Simulation summary

binary-encounter-Bethe (BEB) theory on Hartree-Fock orbitals with an ωB97M-V threshold gives gaseous ZnMe(NC4H8) (name: methyl(pyrrolidino)zinc) (remark: not checked against measurements) a peak value of the total electron ionisation cross-section Q_ion of 18.0 Å² and an electron impact energy at maximum σ_ion of 77 eV.
ωB97M(2)//PBE0-D3(BJ) gives the gas-phase reaction Ir(acac)(CO)2 → Ir(acac)(CO) + CO (acac: acetylacetonate) (remark: not checked against measurements) an enthalpy change for the reaction at 298 K of 292.5 kJ mol⁻¹.
r²SCAN+rVV10//rev-vdW-DF2 gives splitting of chemisorbed or physisorbed Al(C2H5)Cl2 into AlCl2* + C2H5* on aluminum-terminated θ-CuAl2(001) (remark: the same calculation in rev-vdW-DF2 missed its lab check) an activation barrier relative to the adsorbed reactant of 0.63 eV and a transition-state energy relative to the gas-phase reactant of -1.17 eV.
PBE0-D3(BJ) gives the gas-phase reaction La(OtBu)3 + NH3 → La(NH2)(OtBu)2 + tBuOH a transition-state imaginary wavenumber (magnitude) of 381 cm^-1, a r‡(N···H), breaking of 1.478 angstrom, a r‡(La···O), breaking of 2.484 angstrom, a d(O-H) of the forming bond in the transition state of 1.103 angstrom and a d(La-N) of the forming bond in the transition state of 2.478 angstrom.